First-principles data

According to r2SCAN+rVV10, Re2BrCl7 [P2/c] has a total magnetic moment per atom of 0.00 μB per atom. According to DFT-r2SCAN, Zr<sub>3</sub>Fe<sub>3</sub>BeSi<sub>2</sub> [No. 189] has a D<sub>calc</sub> of 6.14 g/cm³, a crystal binding energy relative to isolated atoms of 5.43 eV atom⁻¹ and a density of states at the Fermi level of 0.394 per eV per atom. At the DFT-r2SCAN level, CoPt<sub>4</sub>Al<sub>3</sub> [No. 139] shows a volume of 14.0 Å3/atom. At the OFR2 level, Mn<sub>3</sub>Ni [No. 221] shows a maximum local magnetic moment of 2.48 μB, a magnetic polarization J of 0.29 T, a magnitude of the spin polarization at the Fermi level of 7 % and an energy by which FM order is favored over the best competing order of -163 meV per magnetic atom. At the r2SCAN+rVV10 level, NbNF2 [P21/c] shows an E<sub>form</sub> of -2.43 eV atom⁻¹. According to r2SCAN+rVV10, NpPd2Sb [Pnma] (remark: the magnetic order is undecided) has a maximum local magnetic moment of 3.62 μB, a magnetic polarization J of 0.58 T, a magnitude of the spin polarization at the Fermi level of 23 % and an energy by which FM order is favored over the best competing order of 2 meV per magnetic atom. According to DFT-r2SCAN, the (01-12) surface of Na<sub>2</sub>In<sub>3</sub>Bi<sub>3</sub> [No. 156] has a specific surface energy of 0.32 J/m^2. At the a learned potential, on a structure that the potential relaxed and DFT didn't level, Ti<sub>2</sub>Co<sub>2</sub>In [No. 139] shows a volume after relaxation with a machine-learning interatomic potential instead of DFT of 14.57 Å3/atom, an energy of formation ΔE<sub>f</sub> from a machine-learned interatomic potential at the geometry optimized with that potential rather than DFT of -0.188 eV atom⁻¹ and a ML-potential decomposition energy (negative if stable, structure relaxed by the potential and not by DFT) of 126 meV atom⁻¹. At the derived from AFQMC on cohesion (with the RPA's size correction) level, TlCu<sub>3</sub>ZnS<sub>3</sub> [No. 25] shows a correlation part of the cohesive energy of 1.76 eV atom⁻¹. At the r2SCAN+rVV10 level, the (22-1) surface of BNO<sub>4</sub> [No. 9] (remark: perhaps lowered by a distortion) shows a specific surface energy of 0.40 J/m^2. According to DFT-r2SCAN, the (110) surface of Os<sub>2</sub>TaAl [No. 225] has a work function φ of 4.79 eV. At the DFT-r2SCAN level, Co4NiRh [P-6] shows a G of 95 GPa and a Young's modulus of 252 GPa. At the DFT-HSE06 level, FeF<sub>3</sub> [No. 51] shows a maximum local magnetic moment of 4.13 μB, a magnetic polarization J of 0.00 T and an energy by which FM order is favored over the best competing order of -120 meV per magnetic atom. Experiment gives FeF3 (R-3c) a saturation magnetisation of 0.004 T (300 K). Experiment gives FeF3 (pyrochlore, Fd-3m) an ordered moment of 3.32 μB (for Fe, neutron diffraction). According to the learned potential PET-MAD, at its own relaxed structure and not DFT's, K<sub>3</sub>Al<sub>2</sub>Bi<sub>3</sub> [No. 63] has an equilibrium volume predicted by a machine-learned interatomic potential of 34.68 Å3/atom, a formation energy from a machine learning potential at its own optimized geometries of -0.371 eV atom⁻¹ and a machine-learned force field energy above the hull of competing phases at MLFF-optimised geometries of 42 meV atom⁻¹. According to PBEsol+DMFT at 600 K with a fixed double counting, Mn<sub>2</sub>Fe<sub>3</sub>Al<sub>3</sub> [No. 71] has a magnetic-ion share of the DMFT DOS at the gap edge where that share is smaller (0 if gapless or if a wide band sets the gap) of 0.00 % and an average long-lived magnetic moment of the Mn atoms from DMFT of 2.80 μB. At the DFT-r2SCAN level, In2O [I41/acd] shows an E<sub>form</sub> of -0.82 eV atom⁻¹.